| crystal | space group | system | method | result |
|---|---|---|---|---|
| diamond cubic Si | Fd-3m | As on Si's site, charge +1 | r²SCAN | isotropic on-site force constant of As 12.3 eV/Å² |
| α-gallium(III) nitride | - | substitutional As impurity at the Ga site, zero net charge | HSE | on-site force constant of As along the softest direction 17.3 eV/Å²; middle eigenvalue of the on-site force-constant matrix of As 17.3 eV/Å²; on-site IFC of As (stiffest axis) 21.5 eV/Å² |